Calculated properties

Ti5ON4 [I4/m]
functional: r2SCAN meta-GGA
net spin moment: 0.0 Bohr magnetons per atom

stannite InZn₂CuS₄
functional: r2SCAN meta-GGA
net spin moment: 0.0 Bohr magnetons per atom

β-hafnium molybdate [C2/c]
functional: r2SCAN+rVV10
net spin moment: 0.0 Bohr magnetons per atom

ordered SrSe₀.₇₅S₀.₂₅ [Pm3̄m]
functional: r2SCAN+rVV10
net spin moment: 0.0 Bohr magnetons per atom

Nd₂GeI₂ [P3̄m1]
functional: HSE06+D3
remark: 4f moments left out
net spin moment: 0.0 Bohr magnetons per atom

orthorhombic manganese(II) orthovanadate
functional: r2SCAN+U
remark: the magnetic order is undecided
net spin moment: 0.4 Bohr magnetons per atom

Tc2PdPt8 [C2/m]
functional: r2SCAN meta-GGA
net spin moment: 0.0 Bohr magnetons per atom

W₅Ti [Cmmm]
functional: r2SCAN meta-GGA
net spin moment: 0.0 Bohr magnetons per atom

SnY₃Se₂ [P3̄m1]
functional: r2SCAN meta-GGA
net spin moment: 0.0 Bohr magnetons per atom

Sn₂CuNa [Cmcm]
functional: r2SCAN meta-GGA
net spin moment: 0.0 Bohr magnetons per atom

Co₂HfPa [I4/mmm]
functional: r2SCAN meta-GGA
net spin moment: 0.0 Bohr magnetons per atom

iridium monosilicide [P2₁3]
functional: r2SCAN meta-GGA
net spin moment: 0.0 Bohr magnetons per atom

FeAg₂GeSe₄ [Pmn2₁]
functional: r2SCAN meta-GGA
net spin moment: 0.0 Bohr magnetons per atom

Zn₄P₆S₁₈ [C2/m]
functional: r2SCAN+rVV10
net spin moment: 0.0 Bohr magnetons per atom

TaAgS₂ [P6₃/mmc]
functional: r2SCAN+rVV10
net spin moment: 0.0 Bohr magnetons per atom

AuCN [P6mm]
functional: rev-vdW-DF2
net spin moment: 0.0 Bohr magnetons per atom